## CoAsS (P213), electrons
r2SCAN + spin-orbit coupling results
remark: The undoped crystal's own electrons and holes change the coefficient by 10 μV/K or more up to 10¹⁹ per cm³ at 900 K, and the second set's often at heavier doping and lower temperature too. Those values hang on the gap, and on giving electrons and holes the same relaxation time. r2SCAN usually makes a gap too narrow. HSE06 gives these bands a gap of 1.72 eV
Seebeck coefficient at 900 K (doping 1e+18 per cm³): -79 μV/K
Seebeck coefficient at 900 K (doping 1e+19 per cm³): -621 μV/K
Seebeck coefficient at 900 K (doping 1e+20 per cm³): -455 μV/K
Seebeck coefficient at 900 K (doping 1e+21 per cm³): -258 μV/K

## Mg2SnSiN4 (I-42m), holes
HSE06 + spin-orbit coupling results
Seebeck coefficient at 900 K (doping 1e+18 per cm³): 730 μV/K
Seebeck coefficient at 900 K (doping 1e+19 per cm³): 532 μV/K
Seebeck coefficient at 900 K (doping 1e+20 per cm³): 334 μV/K
Seebeck coefficient at 900 K (doping 1e+21 per cm³): 142 μV/K